Crystal; Space group; System; Functional; Remark; Electronic DOS in a window of about ±0.2 eV centered on the Fermi energy [states/eV per atom]
Hf2PSe; R3m; (11-20) facet, 3.6 Å thick layer; r²SCAN+rVV10; doubtful; 0.381